DFT results

Formula & Symmetry & System & Functional & Remark & Result \\
\hline
amorphous InGaZnO4 of low density (4.75 g/cm³) & - & O atom (bonded to 2 In, 1 Ga and 1 Zn at 1.95 to 2.24 Å), defect-free, quenched sample 4 & LAK on r²SCAN geometries & such values missed their lab check; a learned potential made the glass & C_Q (e²qQ/h) of ¹⁷O 4.10 MHz \\
C & Fd-3m & in uniaxial strain normal to (111), lateral lattice held & RPBE & - & tensile Cauchy stress σ at a strain of 1.2% 13.2 GPa; tensile Cauchy stress σ at a strain of 3% 30.9 GPa; tensile Cauchy stress σ at a strain of 6% 54.8 GPa; tensile Cauchy stress σ at a strain of 9% 71.2 GPa; tensile Cauchy stress σ at a strain of 12% 78.6 GPa; tensile Cauchy stress σ at a strain of 12.8% 79.1 GPa \\
germanium & Fd-3m & ordered alloy with titanium at a site fraction x = 1/16 on the germanium sublattice, Ge15Ti (F-43m), uncharged cell, stretched in the [111] direction with all other strains free to relax & r²SCAN & - & tensile Cauchy stress σ at a strain of 1% 1.16 GPa; tensile Cauchy stress σ at a strain of 2.5% 2.80 GPa; tensile Cauchy stress σ at a strain of 5% 5.48 GPa; tensile Cauchy stress σ at a strain of 7.5% 7.83 GPa; tensile Cauchy stress σ at a strain of 10% 9.83 GPa; tensile Cauchy stress σ at a strain of 12.5% 11.3 GPa \\
hydroxylated monoclinic ZrO2(-111) with 4.5 bridging OH nm⁻² & - & reaction O-H* + hexyne → O-(hexyne·H)* (hexyne = 3-hexyne), 1.33 nm² periodic slab model & r²SCAN+rVV10 & - & Bader partial charge on the reacting O atom in the transition-state structure -1.26 e; Bader partial charge on the reacting C atom in the transition-state structure -0.33 e \\
clean Ru(0001) surface & - & C atom (in C4H9S; bonded to 2 H, C and S) of reacted BuSH (split into C4H9S (on Ru) and H (on Ru)), θ = 0.99 nm⁻² & r²SCAN on r²SCAN+rVV10 geometries & other products may be lower & C Bader charge (ground state) -0.12 e; C Bader charge (core-hole state, incl. hole charge) -1.05 e; ΔN_Bader of the adsorbate (core-hole state minus ground state, overestimates charge transfer) 0.71 \\
cleavage of the Si–H bond in the SiGe cluster model Si(GeH3)(SiH3)(OH)-H by aqueous F⁻ & - & explicit solvation by 3 further H2O, 1 mol dm⁻³ etchant, by an associative mechanism & ωB97M-V/SMD//B3LYP-D4 & this method missed its lab check; no saddle was found, so a constrained structure stands in for it & ΔE_elec of the Si–H bond-breaking transition state TS2 vs. separated reactants 27.3 kJ mol⁻¹ \\
the reaction NiCl* → Ni* + Cl* on Al/Ni-terminated NiAl(110) precovered with 7.5 Al(CH3) per nm² & - & 0.94 nm² cell & RPBE//rev-vdW-DF2 & the layer rearranges into a higher form than its reference, and a lower one may exist; an adsorbed state may be short-lived; the barrier may be too high, as the path starts above the reactants' lowest state; a reactant or product has no intact minimum & reaction barrier measured from the adsorbed reactant 0.54 eV \\
substitutional Ti–Te vacancy complex, with Ti at the Mo site, in freestanding monolayer 2H-MoTe2 & - & - & r²SCAN+rVV10+SOC & such values missed their lab check & ε(+/0) − Ev -0.21 eV; Ec − ε(+/0) 1.25 eV; ε(+1/0) − E_vac -5.16 eV; ε(0/-) − Ev 0.44 eV; Ec − ε(0/-) 0.60 eV; ε(0/-1) − E_vac -4.51 eV \\
α-cristobalite SiO2(101) with 4.9 single silanols per nm² & - & C atom (in C2H4O; bonded to 3 H and C) of reacted MeCHO (turned into C2H5O2 (with OH from the slab, on Si)), coverage 0.61 per nm² & r²SCAN ΔSCF on r²SCAN+rVV10 geometries & not checked against measurements; other products may be lower & core-level C 1s binding-energy shift (relative to C bonded to 3 H and C in gaseous MeCHO) -0.88 eV; initial-state part of the C 1s shift (relative to C bonded to 3 H and C in gaseous MeCHO) -0.11 eV; final-state (screening) part of the C 1s shift (relative to C bonded to 3 H and C in gaseous MeCHO) -0.77 eV \\
Si2ON2 & Cmc21 & Cd on Si's site & HSE06 & - & zero-phonon line for electron capture in charge state -1 4.65 eV; Franck–Condon shift for electron capture at charge -1 0.69 eV; ⟨ħω⟩ (e⁻ capture, initial q = -1) 105 meV; lower bound on the electron–phonon coupling strength (Huang–Rhys S) for electron capture at defect charge -1 6.6; classical electron capture barrier ΔEb (initial charge -1) 5.65 eV; Eem (radiative e⁻ capture, initial charge -1) 3.96 eV \\
clean RuAl(110) & - & surface Ru atom (bonded to H, 6 Al and 4 Ru, and to C of the adsorbate; 0.1 Å above the adsorbate-free surface's top heavy atom; one of 2 alike) beside reacted GaMe3 (split into CH3Ga (on Ru), CH3 (on Ru) and CH3 (on Al and Ru)), θ = 1.00 nm⁻² & RPBE ΔSCF on r²SCAN+rVV10 geometries & its lab check passed, but had no case like this; its calibration, in a metal, may not carry over; other products may be lower & EB(Ru 3d5/2) (EF = 0, calibrated to one experimental line) 278.80 eV \\
gas-phase dissociation SiMe2(NiPr2)⁻ → SiMe2 + NiPr2⁻ & - & - & ωB97M-V//ωB97X-D3(BJ) & not checked against measurements & 0 K dissociation energy 2.94 eV \\
an isolated pair of neutral Hf and Ta atoms & - & lowest electronic state found, spin-unrestricted & scalar-relativistic r²SCAN & - & net number of unpaired electrons at 1.5 Å 1; net number of unpaired electrons at 1.6 Å 1; net number of unpaired electrons at 2 Å 3; net number of unpaired electrons at 2.2 Å 3 \\
an isolated pair of neutral Ni and Br atoms & - & lowest electronic state found, head-on collision, by centre-of-mass energy & scalar-relativistic Hartree-Fock & not checked against measurements & distance of closest approach at 1000 eV 0.576 angstrom; distance of closest approach at 3000 eV 0.3999 angstrom \\
Ga(NMe2)3 adsorbed on hydroxylated bixbyite In2O3(111), with 3.4 bridging OH per nm² & - & coverage 0.56 per nm², intact & HSE06-D3//r²SCAN+rVV10 & not checked against measurements; counts from the monomer, though the vapour can be largely dimers; a bond of the surface opens & adsorption energy (negative if bound) -3.05 eV \\
cubic IrAl & Pm-3m & F_Ir defect & r²SCAN + defect scattering theory & not checked against measurements; may not be converged with the cell's size; spin-orbit coupling would change it & residual resistivity per atomic percent in the dilute limit 24.6 μΩ cm per at.% \\
anatase-phase TiO2 with 2 Ti replaced by P and 2 O replaced by N in a cell of 8 formula units & - & most favorable arrangement found, P21 symmetry, no external stress, a ≤ b in the ideal anatase frame & LDA & not checked against measurements & lattice parameter a 3.689 angstrom; unit cell parameter b 3.689 angstrom; lattice constant c 9.786 angstrom; cell volume divided by the number of formula units 33.11 Å3; maximum deviation of the cell angles from 90° 4.1 ° \\
β-ZrF4(100) with one added ZrF4 unit & - & reaction Zr(NMe2)* + F* + HNMe2(g) → Zr(NMe2)2* + HF(g) at the added Zr atom (originally bonded to 6 F), in-plane supercell area: 1.54 nm2 & rev-vdW-DF2//r²SCAN+rVV10 & not checked against measurements; a state may be metastable & ligand uptake energy (negative = exothermic) 0.98 eV \\
the gas-phase dissociative ionization e⁻ + ZnFCl → ZnCl + F⁺ + 2 e⁻ & - & - & PBE0-D3(BJ)//ωB97X-D3(BJ) & not checked against measurements & thermochemical onset at 0 K 22.42 eV \\
CH2NCH(a) → CHNCH(a) + H(a) on the Ir(111) facet & - & - & r²SCAN+rVV10//rev-vdW-DF2 & not checked against measurements & reaction energy at infinite separation of the adsorbed species 0.22 eV \\
freestanding HfO2 membrane with (111) faces and 5 cation layers, derived from the polar oIII polymorph (Pca2_1) & - & polar axis ∥ c, biaxial strain ε = -1.5%, 1 × (OH⁻ on the +P face, H⁺ on the −P face) added per 44 Å² surface cell & r²SCAN+rVV10 & not checked against measurements; sensitive to the arrangement of H & vacuum level on the side the polarization points toward minus that on the opposite side 0.31 eV; ionisation energy minus that of the adsorbate-free film (taken from the bulk valence band edge, mean of both sides) -0.69 eV \\
parkerite (Ni3Bi2S2) & - & structure relaxed with r2SCAN, axes chosen so that a > b > c & r²SCAN+SOC + Boltzmann transport with a constant mean free path & the same calculation in r2SCAN missed its lab check & ordinary ⟨RH⟩ (295 K, B → 0, orientation average) -1.06 ×10⁻¹⁰ m³/C \\
reaction SiCl3N(CH3)2* → SiCl2N(CH3)2* + Cl* on Si-terminated ZrSi2(021) (axes c < a < b) & - & - & rev-vdW-DF2 & - & stretched Si-Cl bond length in the TS geometry (bond breaking) 2.17 angstrom; magnitude of the imaginary frequency at the transition state in the rigid-slab approximation 83 cm⁻¹; total net Bader charge of the adsorbed species in the TS geometry -0.24 e; ZPVE correction to the forward barrier height -0.04 eV \\
cubic perovskite strontium titanate & - & H_O defect & DD-RSH-CAM & this method missed its lab check on levels & PL FWHM (300 K, hole capture, initial charge 0) 0.63 eV \\
bare Cu(111) & - & reaction [C8H17S]* + HfCp(NMe2)3 → NMe2* + [C8H17S]Hf(C5H5)(NMe2)2 (HfCp(NMe2)3 = (cyclopentadienyl)tris(dimethylamido)hafnium) at a full inhibitor layer of 1-octanethiol (bound by OctSH → C8H17S* + ½ H2; 6.1 per nm²), 1.48 nm² cell, gas at 10 Pa & transition-state theory on optB88-vdW//r²SCAN+rVV10 & not checked against measurements; a surface atom is drawn up, over an unknown barrier; an inhibitor lifts off the surface, over an unknown barrier; from a constrained structure, not a true saddle; the final products' energy is unknown; with estimated vibrations & log10 of the net rate per site in s⁻¹ at 150 °C, for this reaction in the absence of competing ones -48.6; log10 of the net rate per site in s⁻¹ at 250 °C, for this reaction in the absence of competing ones -39.8; log10 of the net rate per site in s⁻¹ at 350 °C, for this reaction in the absence of competing ones -33.8 \\
clean W(110) surface & - & Cl atom (in Cl3W; bonded to W) of reacted WCl5 (split into Cl3W (on W) and 2 × Cl (on W)), θ = 0.88 nm⁻² & r²SCAN ΔSCF on r²SCAN+rVV10 geometries & its lab check passed, but had no case like this; other products may be lower & EB(Cl 2p3/2) (EF = 0, calibrated to one experimental line) 197.82 eV \\
gallium nitride & - & Mn_Ga defect, charge -1, spin 5/2, about C3v symmetry, nucleus: N with 3 Ga at 1.90 to 1.91 Å and 1 Mn at 2.07 Å, 2.07 Å from the atom with the most spin, mean of 3 alike & r²SCAN on HSE06 geometries & - & quadrupolar coupling constant CQ for nitrogen-14 -1.50 MHz; ∫(ρ↑ − ρ↓) dV over the atom's Voronoi cell 0.077 electrons \\
gaseous NbO(NH2)3 & - & name: triamidooxoniobium & PBE0-D3(BJ)//ωB97X-D3(BJ) & not checked against measurements & vertical photodetachment energy of the anion 1.00 eV \\
Ru(EtCp)2 adsorbed on bare Rh(111) & - & coverage 1.01 per nm², intact & r²SCAN+rVV10 & partly dissociated, with a bond stretched by over 18% & net Bader charge of the adsorbate -0.04 e; change in surface work function due to the adsorbate -1.76 eV \\
4H-silicon carbide & - & O_C–H_i center, 4H polytype, charge 0, spin 1/2, on the quasi-cubic site of C, about C1 symmetry, nucleus: O with 2 Si at 1.64 to 1.65 Å, part of the defect, 2.61 Å from the atom with the most spin & HSE06 & this charge is never the stable one & local p-channel spin population (PAW-sphere projection) 0.034 electrons \\
wurtzite AlN & P63mc & Ni on Al's site, neutral, 3 unpaired electrons, averaged over directions & HSE06 (partly with r²SCAN force constants) + T-matrix and Boltzmann transport & the same calculation in r2SCAN missed its lab check; leaves out scattering by the defect's spin or reorientation & n_defect for a 10% reduction in κL at room temperature 7.9e+18 cm^-3; n_defect for a 50% reduction in κL at room temperature 1.4e+20 cm^-3 \\
SiF3I on Ni/Si-terminated NiSi(111) & - & - & rev-vdW-DF2 & - & fluorine–silicon bond length in the adsorbate 1.58 angstrom; silicon–iodine bond length in the adsorbate 2.42 angstrom \\